With rev-vdW-DF2, we obtain for SiH3 adsorbed on the Si-terminated (112) surface of tetragonal WSi2 precovered with Si at 14.5 nm⁻² (1.24 nm² cell) (remark: the surface itself rearranges; the search may have missed a lower arrangement of the layer) a net Bader charge of the adsorbate of 0.09 e, a Δφ on adsorption of 0.00 eV and a highest-frequency harmonic mode of the adsorbate of 2160 1/cm. With rev-vdW-DF2, we obtain for NH3 adsorbed on Mo(110) with an I precoverage of 6.2 nm⁻² (1.12 nm² cell) a net Bader charge of the adsorbate of 0.03 e, a Δφ on adsorption of -0.21 eV and a highest-frequency harmonic mode of the adsorbate of 3398 1/cm. With rev-vdW-DF2, we obtain for C2_ads on rhodium (100) a net Bader charge of the adsorbate of -0.69 e, a Δφ on adsorption at 1.16 nm² per adsorbate of 0.13 eV and a highest-frequency harmonic mode of the adsorbate of 1426 1/cm. With r2SCAN+rVV10, we obtain for HfCp2Me2 adsorbed on bare Ru(0001) (coverage 0.99 per nm², intact) (remark: partly dissociated, with a bond stretched by over 18%) a net Bader charge of the adsorbate of -0.25 e and a ΔΦ of -1.90 eV.